Computed values

At the r2SCAN meta-GGA level, Hf$_6$FeGa$_2$ in P-62m shows an unsigned on-site spin magnetic moment (Fe, w/ SOC) of 1.30 μB.

According to r2SCAN+U, Ba$_2$Fe$_2$As$_4$O$_{11}$ in I4/mcm has a B/G of 1.88, a longitudinal elastic wave velocity (v$_l$) of 4.89 km s⁻¹, a S-wave velocity V$_S$ of 2.73 km s⁻¹, an average elastic wave velocity v$_m$ of 3.03 km s⁻¹, a Debye temperature T$_D$ of 358 K and a κ$_{ph}$,min of 0.90 W m⁻¹ K⁻¹.

At the HSE06 hybrid DFT level, YSn$_2$Bi in P4/mmm shows a bandgap calculated with spin–orbit coupling (SOC) of 0.00 eV.

At the r2SCAN meta-GGA level, Cu$_4$Au$_5$In in P4/mmm shows an absorptive part ε$_2$ of the interband dielectric function averaged from 800 to 2500 nm of 31.

According to r2SCAN meta-GGA, Zr2Cr4Ga3C3 in C2/c has a largest local spin moment inside an integration sphere of 1.50 μB and an energy of the lowest competing magnetic order relative to the lowest altermagnetic order of -66 meV per magnetic atom.

According to r2SCAN meta-GGA, lithium calcium borate (LiCaBO$_3$) in Pbca has a c-axis electron effective mass of 0.50 mₑ, an electron m* (∥ a) of 0.53 mₑ and a m$_e$* along b of 0.68 mₑ.

According to r2SCAN+SOC, Fr2RaNb2O7 in C2/m has a spin-splitting energy ΔE (VB) of 0.00 meV, a VB spin-splitting coefficient α of 0.00 eV Å, a CB spin splitting of 0.00 meV and a conduction-band spin-splitting coefficient α of 0.00 eV Å.

According to r2SCAN+U, Ba$_2$Ni$_7$F$_{18}$ in P-1 has an effective density of states for holes at T = 300 K of 1.1e+21 per cm³, a valence-band separation E$_{v1}$ − E$_{v2}$ within the VBM spin channel of 0.00 eV and a depth of the opposite-spin valence-band top below the VBM of 0.06 eV.

At the r2SCAN+U level, brandtite Ca$_2$Mn(AsO$_4$)$_2$·2H$_2$O shows a magnitude of the Mn quadrupole coupling constant of 24.2 MHz, a frequency of the uppermost Mn NQR line of 6.99 MHz, a V$_{zz}$ at the As nucleus of -3.75 ×10²¹ V/m², an arsenic electric field gradient (EFG) asymmetry parameter of 0.64, a magnitude of the As quadrupole coupling constant of 28.2 MHz and a frequency of the uppermost As NQR line of 15.0 MHz.

At the r2SCAN meta-GGA level, Mg$_4$Pd$_2$Sn$_5$ in P2/m shows a G of 18.5 GPa, a Young's modulus of elasticity of 50.2 GPa, a negative ratio of transverse to axial strain of 0.36, a volumetric mass density of 6.34 g/cm^3, a bulk modulus of 59.4 GPa and a universal anisotropy index A^U of 0.22.

According to r2SCAN meta-GGA, YScGe in I4/mmm has a mean atomic volume of 23 Å³ per atom.

According to r2SCAN meta-GGA, Nb$_5$Al$_3$B in P6$_3$/mcm has a hyperbolic bandwidth of 0.00 eV and an absorptive part ε$_2$ of the interband dielectric function averaged from 800 to 2500 nm of 39.